## gaseous InPhCl2, name: dichloro(phenyl)indium
binary-encounter-Bethe (BEB) theory on Hartree-Fock orbitals with an ωB97M-V threshold results
remark: this method missed its lab check
total electron-impact ionization cross section at the peak: 21.5 Å²

## wurtzite GaN [P63mc], Mg on Ga's site next to Mn on Ga's site, charge -1, spin 2, about Cs symmetry, nucleus: Ga with 4 N at 1.95 to 1.96 Å, 3.17 Å from the atom with the most spin, mean of 2 alike
DD-PBE0 on HSE06 geometries results
C_Q(⁶⁹Ga): 2.41 MHz
Voronoi spin population of the atom: 0.004 electrons

## HCOOH(ads) → COOH(ads) + H(ads) on acetylacetonate-covered Rh(111) (1.9 ligands/nm²), 1.57 nm² cell, acac: acetylacetonate
harmonic transition-state theory on optB88-vdW//rev-vdW-DF2 results
remark: the same calculation in rev-vdW-DF2 missed its lab check on clean surfaces' barriers; any barrier to entering the layer is left out
log10 of the reactive sticking probability at 300 °C, assuming no blocking by the layer: -0.4

## amorphous InZnO_x (In/Zn = 1/1), O atom (neighbours Zn at 1.95 Å (which has 4 O), In at 2.10 Å (6 O), In at 2.12 Å (6 O), Zn at 2.34 Å (5 O)), quenched sample no. 5, free of defects
r2SCAN ΔSCF results
remark: not checked against measurements; a learned potential made the glass
XPS chemical shift ΔE_b of the O 1s level relative to its mean in the defect-free film: -0.09 eV

## the reaction CH3CH(CH3)OH* → CH3C(CH3)OH* + H* on Ru(0001) precovered with 1.9 chd per nm², 1.59 nm² cell, chd: 1,3-cyclohexadiene
optB88-vdW//rev-vdW-DF2 results
remark: the same calculation in rev-vdW-DF2 missed its lab check on clean surfaces' barriers; any barrier to entering the layer is left out
transition-state energy relative to the gas-phase reactant: 0.06 eV

## reaction Mo(PhEt)2* + O* → Mo(cyclo[C(CHCH3)CHCHCHCHCH])(PhEt)* + OH* on Mo(110), PhEt: ethylbenzene
harmonic transition-state theory on RPBE//rev-vdW-DF2 results
remark: an adsorbate's ring lies on the surface, and has nearly left its metal
log10 of the reverse rate constant in s⁻¹ at 300 °C, per site at unit coverages: -8.3

## CH2CH(O)CCH adsorbed on Ir(100)
r2SCAN+rVV10//rev-vdW-DF2 results
remark: the same calculation in rev-vdW-DF2 missed its lab check
formation energy taking CH₄(g), H₂O(g) and H₂(g) as reference states: 3.67 eV

## H transfer to the surface (CH₃* → CH₂* + H*) on the Al-terminated Al₃Ti(110) slab with a preadsorbed C layer of 12.1 atoms nm⁻², periodic surface cell of 1.4 square nanometres
RPBE//rev-vdW-DF2 results
remark: the surface itself rearranges; the layer rearranges into a lower form than its reference; the layer has a lower arrangement that the search missed; counts from the reactant's rearranged layer; the search may have missed a lower arrangement of the layer; may include a further rebuilding of the surface
activation energy from the adsorbed reactant: 1.23 eV

## tungstenite (WS₂) [P6₃/mmc, #194], substitutional C impurity at the S site, total spin moment of 0 μB in the 0 charge state and 1 μB in the -1 charge state
DD-r2SCAN results
remark: such values missed their lab check
relaxation energy in charge state 0, from the equilibrium geometry of charge state -1: 0.08 eV
Huang–Rhys factor S for relaxation in charge state 0 from the geometry of charge state -1: 2.6
effective mode energy in charge state 0, one-dimensional 0/-1 configuration coordinate: 31 meV
relaxation energy in charge state -1, from the equilibrium geometry of charge state 0: 0.09 eV
Huang–Rhys factor S for relaxation in charge state -1 from the geometry of charge state 0: 2.6
effective mode energy in charge state -1, one-dimensional 0/-1 configuration coordinate: 34 meV

## aqueous cleavage of the Si-P bond of SiH2(OH)-PH2 (a cluster model of phosphorus-doped silicon) by acid hydrolysis with H3O⁺, 3 extra explicit H2O, [etchant] = 1 M, direct route, no adduct
DLPNO-CCSD(T)/CBS//B3LYP-D4 plus ωB97M-V/SMD solvation results
remark: this method missed its lab check; no saddle was found, so a constrained structure stands in for it; probably too high, as the hydronium must stay beside the bond
Gibbs energy of the second transition state relative to the separated reactants (Si-O forms, Si-P breaks and H transfer, 25 °C): 59.9 kJ/mol

## zinc blende Si₀.₅Ge₀.₅ [F4̄3m, #216], substitutional Nb impurity at the Si site, an ordered alloy, charge -1, spin 1, about Td symmetry, nucleus: Si with 4 Ge at 2.38 to 2.40 Å, 3.96 Å from the atom with the most spin, mean of 12 alike
DD-PBE0 on HSE06 geometries results
remark: the isotropic part lacks core polarization
Si-29 contact hyperfine constant: -24.0 MHz
axial component b of the ²⁹Si hyperfine tensor (A∥ = a + 2b): -0.70 MHz

## AlAs [F4̄3m, #216], non-dissociated screw dislocation, Burgers vector 1/2⟨110⟩, line along ⟨110⟩, core structure: shuffle set, in the middle of a six-membered ring, dipole array with cores 20 Å apart
r2SCAN results
remark: not checked against measurements
core energy for a core radius of one Burgers vector: 0.445 eV/Å
dislocation line energy (core + elastic): 0.812 eV/Å
Kb²/4π: 0.336 eV/Å
dislocation formation volume per unit length: 0.5 Å³/Å